First-principles data

[HSE06 + Boltzmann transport with a constant mean free path] Ni3Sn4 (#12), r2SCAN-relaxed structure, b < c < a (remark: not checked against measurements): transverse orbital magnetoresistance Δρ/ρ (averaged over three axes, with field times mean free path at 100 T nm) = 1.6 %, transverse orbital magnetoresistance Δρ/ρ (averaged over three axes, with field times mean free path at 1000 T nm) = 45 %, longitudinal orbital magnetoresistance Δρ/ρ (averaged over three axes, with field times mean free path at 100 T nm) = 0.88 %, longitudinal orbital magnetoresistance Δρ/ρ (averaged over three axes, with field times mean free path at 1000 T nm) = 24 %